DFT results

Formula  Symmetry  System  experimental value  Method  Remark  Result
Mg2Ga2S5  -  nanosheet, bilayer, parallel stacking, S over Ga  -  r2SCAN+D3(BJ)  -  interlayer binding energy of the bilayer 0.278 J/m^2
SnPbSb2O4ICl  Amm2, orthorhombic  1/1 SL  -  MACE-MPA-0 (machine-learned potential)  -  Voigt–Reuss–Hill shear modulus 14.09 GPa; aggregate Young's modulus Y (VRH) 36.94 GPa; frequency of the highest optical mode at Γ in the computed cell 533.7 cm^-1; Poisson's ratio (Hill) 0.310; isotropic aggregate VP 2.877 km s⁻¹; transverse sound velocity vt of the polycrystalline aggregate 1.508 km s⁻¹
PdNiGe  P4/nmm, tetragonal  -  -  DFT (LDA)  -  electronic density of states near the Fermi level (within about 0.4 eV) 0.227 states/eV per atom
Pd2In3  P-3m1, trigonal  -  -  optB88-vdW  -  electronic density of states near the Fermi level (within about 0.4 eV) 0.296 states/eV per atom
4H-SnS2  P63mc  -  a = 3.649 Å (C27 polytype); SnS2 (berndtite, P-3m1): density 4.5 g/cm³ (synthetic)  HSE06+D3  -  cell parameter a 3.648 angstrom; lattice constant c 12.22 angstrom; D_calc 4.310 g/cm³; mean nearest-neighbor separation 2.557 angstrom; avg. distance from S to its 3 NNs 2.557 angstrom
IrCoSi  P4/nmm, tetragonal  -  -  MS2  doubtful: a missing or small moment may come from starting with too little spin, or none  electronic density of states near the Fermi level (within about 0.4 eV) 0.936 states/eV per atom
PbSeS  P2/m, monoclinic  1/1 SL  -  DFT-HSE06  -  D_calc 5.857 g/cm³; mean nearest-neighbor separation 2.480 angstrom; cell parameter a 5.537 angstrom; cell parameter along the b axis 4.524 angstrom; lattice constant c 7.219 angstrom; interaxial angle β in the conventional cell 93.85 degrees
Pb3SnSeSTe2  Cm, monoclinic  1/1 SL  -  DFT-r2SCAN  -  D_calc 7.373 g/cm³; mean nearest-neighbor separation 2.956 angstrom; cell parameter a 14.96 angstrom; cell parameter along the b axis 4.421 angstrom; lattice constant c 7.617 angstrom; interaxial angle β in the conventional cell 98.38 degrees